Simulation summary

1. orthorhombic Bi2WO6 [#29], structure from r2SCAN relaxation: PBE0 calculated smallest valence-to-conduction band separation at the same k-point 4.11 eV